Simulation summary

When MoO2Cl2 adsorbed on a full inhibitor layer of 1,2-ethanedithiol (bound by ethanedithiol + OH* → C2H5S2* + H2O; 2.7 per nm²), less one molecule per cell, on amorphous Al₂O₃ with 7.2×10¹⁴ OH/cm² (1.11 nm² cell, gas at 10 Pa) is calculated with transition-state theory on rev-vdW-DF2//r²SCAN+rVV10 (remark: not checked against measurements; one patch of a glass that a learned potential made; the slab has a lower form; with estimated vibrations), the log10 θeq of the intact molecule at 400 °C, neglecting reactions is -4.8.